Computed values

With HSE06 ΔSCF on r2SCAN+rVV10 geometries, we obtain for a Cl atom (bonded to Cl, and to O and Zr of the surface) of intact adsorbed Cl2 on hydroxylated monoclinic ZrO2(-111), with 4.5 bridging OH per nm² (coverage 0.75 per nm²) (remark: not checked against measurements; at best metastable, as a reacted form is lower; a bond of the surface opens; less sure, as electrons probably drifted into a level that the hole pulls down) a Cl 2p3/2 BE shift (reference: Cl attached to Cl in Cl2 vapor) of -2.42 eV.
With r2SCAN ΔSCF on r2SCAN+rVV10 geometries, we obtain for a Cl atom (bonded to Si, and to Ga of the surface; Cl-Si 2.48 Å, Cl-surface Ga 2.31 Å) of intact adsorbed Si2Cl6 on bare (10-10) face of GaN (adsorption density 1.01 nm⁻²) (remark: not checked against measurements; partly dissociated, with a bond stretched by over 18%; at best metastable, as a reacted form is lower) a chemical shift ΔE_b of the chlorine 2p3/2 binding energy relative to chlorine bonded to silicon in Si2Cl6 vapour of -2.43 eV, an initial-state term of ΔE_B(Cl 2p3/2) relative to Cl attached to Si in Si2Cl6 gas of -0.63 eV and a final-state contribution to the Cl 2p3/2 core-level shift relative to Cl bonded to Si in gas-phase Si2Cl6 of -1.80 eV.
With RPBE ΔSCF on r2SCAN+rVV10 geometries, we obtain for a Cl atom (in Cl4Ta; bonded to Ta) of the adsorbed product of the step TaCl5 → TaCl4* + Cl* on bare Ru(0001) (coverage 0.99 per nm²) (remark: not checked against measurements; the product may have lower forms) a ΔE_B(Cl 2p3/2) + Φ(adsorbate-free surface), relative to the average over 5 Cl bonded to Ta in gaseous TaCl5 of -2.47 eV.
Calculations on a Cl atom (in BCl2; bonded to B; one of 2 alike) of reacted BCl3 (split into CH3BCl2 (with CH3 from the slab, with no bond to the surface) and Cl (on Si)) on amorphous SiO2 slab with 2.1 –OSiMe3/nm² and 2.1 OH/nm² on its surface (adsorption density 0.69 nm⁻²) with PBEsol ΔSCF on r2SCAN+rVV10 geometries (remark: not checked against measurements; one small patch, and a learned potential made the glass; the surface is metastable, as it has a lower form; other products may be lower) yield a chemical shift ΔE_b of the chlorine 2p3/2 binding energy relative to chlorine bonded to boron in BCl3 vapour of -1.83 eV.
Calculations on a Cl atom (bonded to Ta of the surface; one of 3 alike) of reacted SnCl4 (split into Cl2Sn (on Ta) and 2 × Cl (on Ta)) on clean, distorted cubic TaN(100) surface (adsorption density 0.65 nm⁻²) with r2SCAN ΔSCF on r2SCAN+rVV10 geometries (remark: not checked against measurements; the thin slab distorts; the surface is metastable, as it has a lower form; the slab is probably too thin, so it may be 0.4 eV off; other products may be lower) yield a Cl 2p3/2 binding energy shift relative to Cl bonded to Sn in gas-phase SnCl4 (work function of the adsorbate-free surface added) of -4.45 eV, a Cl 2p3/2 BE shift, initial-state part (adsorbate-free surface WF added, reference: Cl bonded to Sn in gas-phase SnCl4) of -2.20 eV and a Cl 2p3/2 BE shift due to final-state effects, referenced to Cl bound to Sn in SnCl4 vapor (WF of the adsorbate-free surface added to the BE) of -2.25 eV.
With r2SCAN ΔSCF on r2SCAN+rVV10 geometries, we obtain for a Cl atom (bonded to 2 In of the surface) of reacted ZrCl4 (split into Cl3Zr (on In and O) and Cl (on In)) on clean bixbyite In2O3(111) surface (adsorption density 0.56 nm⁻²) (remark: not checked against measurements; other products may be lower) a chemical shift ΔE_b of the chlorine 2p3/2 binding energy relative to chlorine bonded to zirconium in ZrCl4 vapour of -2.66 eV, an initial-state term of ΔE_B(Cl 2p3/2) relative to Cl attached to Zr in ZrCl4 gas of -1.13 eV and a final-state contribution to the Cl 2p3/2 core-level shift relative to Cl bonded to Zr in gas-phase ZrCl4 of -1.53 eV.
With r2SCAN ΔSCF on r2SCAN+rVV10 geometries, we obtain for a Cl atom (in Cl2HSi; bonded to Si) of reacted SiHCl3 (split into Cl2HSi (on Ga and O) and Cl (on Ga)) on clean β-Ga2O3(010) surface (adsorption density 0.73 nm⁻²) (remark: not checked against measurements; the surface is metastable, as it has a lower form; other products may be lower) a chemical shift ΔE_b of the chlorine 2p3/2 binding energy relative to chlorine bonded to silicon in SiHCl3 vapour of -0.19 eV, an initial-state term of ΔE_B(Cl 2p3/2) relative to Cl attached to Si in SiHCl3 gas of 0.97 eV and a final-state contribution to the Cl 2p3/2 core-level shift relative to Cl bonded to Si in gas-phase SiHCl3 of -1.16 eV.
With HSE06 ΔSCF on r2SCAN+rVV10 geometries, we obtain for a Cl atom (bonded to Ta; Cl-Ta 2.37 Å; one of 4 alike) of intact adsorbed TaCl5 on Si(100)-(2×1), with one F on each dimer atom (coverage 0.85 per nm²) (remark: not checked against measurements) a Cl 2p3/2 BE shift from the 5-atom average of Cl bonded to Ta in gas-phase TaCl5 of -1.22 eV.
With r2SCAN ΔSCF on r2SCAN+rVV10 geometries, we obtain for a Cl atom (bonded to Si of the surface) of reacted SiH2Cl2 (split into ClH2Si (on Ge) and Cl (on Si)) on adsorbate-free (100) surface of Si0.5Ge0.5 with p(2×2)-ordered tilted dimers (adsorption density 0.82 nm⁻²) (remark: not checked against measurements; one random arrangement of the alloy; other products may be lower) a chemical shift ΔE_b of the chlorine 2p3/2 binding energy relative to chlorine bonded to silicon in SiH2Cl2 vapour of -2.52 eV, an initial-state term of ΔE_B(Cl 2p3/2) relative to Cl attached to Si in SiH2Cl2 gas of -0.17 eV and a final-state contribution to the Cl 2p3/2 core-level shift relative to Cl bonded to Si in gas-phase SiH2Cl2 of -2.35 eV.
With r2SCAN ΔSCF on r2SCAN+rVV10 geometries, we obtain for a Cl atom (bonded to Si, and to Ti of the surface; one of 2 alike) of intact adsorbed SiCl2 on bare TiSi2 (001) substrate (C54 phase) (adsorption density 0.64 nm⁻²) (remark: not checked against measurements; the thin slab distorts; the surface is metastable, as it has a lower form; at best metastable, as a reacted form is lower) a Cl 2p3/2 binding energy shift relative to Cl bonded to Si in gas-phase SiCl2 (work function of the adsorbate-free surface added) of -2.81 eV, a Cl 2p3/2 BE shift, initial-state part (adsorbate-free surface WF added, reference: Cl bonded to Si in gas-phase SiCl2) of -0.09 eV and a Cl 2p3/2 BE shift due to final-state effects, referenced to Cl bound to Si in SiCl2 vapor (WF of the adsorbate-free surface added to the BE) of -2.72 eV.
With PBEsol ΔSCF on r2SCAN+rVV10 geometries, we obtain for a Cl atom (bonded to Mo; 2.4 Å above the adsorbate-free surface's top heavy atom) of intact adsorbed MoOCl4 on clean (-111) face of HfO2 in the monoclinic phase (adsorption density 0.76 nm⁻²) (remark: not checked against measurements) a chemical shift ΔE_b of the chlorine 2p3/2 binding energy relative to chlorine bonded to molybdenum in MoOCl4 vapour of -1.55 eV.
Calculations on a Cl atom (in Cl3W; bonded to W, and to Rh of the surface) of the adsorbed product of the step WCl4* → WCl3* + Cl* (earlier: WCl5 dissociates at its bond to Cl) on clean (111) surface of rhodium (adsorption density 1.01 nm⁻²) with RPBE ΔSCF on r2SCAN+rVV10 geometries (remark: not checked against measurements; the product may have lower forms) yield a Cl 2p3/2 binding energy shift relative to Cl bonded to H in gas-phase HCl (work function of the adsorbate-free surface added) of -3.58 eV.